First-principles data

Formula; Symmetry; Theory; Result
Sb; I4₁/amd, no. 141; r²SCAN+rVV10; nearest neighbours (Sb–Sb) 3.11 Å
CoV₂O₆; C2/c, no. 15; r²SCAN+U; "nearest neighbours (V–O) 1.65 Å; nearest neighbours (Co–O) 2.02 Å"
CaPt₃Ga₆; P2₁/m, no. 11; r2SCAN meta-GGA; "nearest neighbours (Pt–Ga) 2.50 Å; nearest neighbours (Ca–Ga) 3.04 Å"
TlCuPu₂O₈; Cmmm, no. 65; r2SCAN meta-GGA; "nearest neighbours (Cu–O) 1.89 Å; nearest neighbours (Pu–O) 1.89 Å; nearest neighbours (Tl–O) 2.00 Å"
K₇Pt₄(CN)₁₆·6H₂O; P1̄, no. 2; r²SCAN+rVV10; "nearest neighbours (O–H) 0.97 Å; nearest neighbours (C–N) 1.16 Å; nearest neighbours (Pt–C) 1.98 Å; nearest neighbours (K–O) 2.67 Å; nearest neighbours (K–N) 2.79 Å"
Y₂MgMnC; P4/mmm, no. 123; r2SCAN meta-GGA; "nearest neighbours (Mn–C) 1.98 Å; nearest neighbours (Y–C) 2.53 Å; nearest neighbours (Y–Mg) 3.22 Å"
BaThTe4; C2/m; r²SCAN+rVV10; "nearest neighbours (Te–Te) 2.78 Å; nearest neighbours (Th–Te) 3.19 Å; nearest neighbours (Ba–Te) 3.51 Å"
Ni₉IrGa₂; P4/mmm, no. 123; r2SCAN meta-GGA; "nearest neighbours (Ni–Ga) 2.49 Å; nearest neighbours (Ni–Ni) 2.51 Å; nearest neighbours (Ni–Ir) 2.52 Å"
Fr₂RbInF₆; Fm3̄m, no. 225; r2SCAN meta-GGA; "nearest neighbours (In–F) 2.08 Å; nearest neighbours (Rb–F) 2.68 Å; nearest neighbours (Fr–F) 3.38 Å"
Li₅Mn₃O₈; P1, no. 1; r²SCAN+U; "nearest neighbours (Mn–O) 1.85 Å; nearest neighbours (Li–O) 1.94 Å"
C₁₈H₁₅IO₂S; P2₁, no. 4; r²SCAN+rVV10; "nearest neighbours (C–H) 1.08 Å; nearest neighbours (C–O) 1.22 Å; nearest neighbours (C–C) 1.36 Å; nearest neighbours (C–S) 1.72 Å; nearest neighbours (C–I) 2.10 Å"
PbCuPuS3; P21/m; r2SCAN meta-GGA; "nearest neighbours (Cu–S) 2.32 Å; nearest neighbours (Pu–S) 2.79 Å; nearest neighbours (Pb–S) 2.87 Å"
Na₂FeInO₄; P2/m, no. 10; r²SCAN+U; "nearest neighbours (Fe–O) 2.07 Å; nearest neighbours (In–O) 2.17 Å; nearest neighbours (Na–O) 2.36 Å"
Na₃PdH₅; P4/mbm, no. 127; r2SCAN meta-GGA; "nearest neighbours (Pd–H) 1.63 Å; nearest neighbours (Na–H) 2.31 Å"
Nb₅ZnSn₃; P6₃/mcm, no. 193; r2SCAN meta-GGA; "nearest neighbours (Nb–Zn) 2.64 Å; nearest neighbours (Nb–Nb) 2.79 Å; nearest neighbours (Nb–Sn) 2.85 Å"
Y₄GaPSe₂; P2/m, no. 10; r2SCAN meta-GGA; "nearest neighbours (Y–P) 2.82 Å; nearest neighbours (Y–Ga) 2.84 Å; nearest neighbours (Y–Se) 2.92 Å"